Computed values

According to r2SCAN, Nb2NaO4 in Pnnm has a mass per unit volume of 5.10 g/cm3, a signed distance to the hull of all other phases (positive above) of 85 meV per atom, a cohesive energy of 6.17 eV per atom and a DOS at EF of 0.45 per eV per atom.